Calculated properties

Crystal	System	Method	Remark	Distance from 5-fold coordinated tin to the nearest tellurium atom [Å]	Distance from 5-coordinate Sn to its farthest Te neighbor [Å]
two-dimensional SnTe monolayer with the SnS-type lattice	at -2% strain along the armchair axis with the other axis held, uniform polarization reversal at fixed lattice, at the transition state	r²SCAN+rVV10	not checked against measurements	2.90	3.31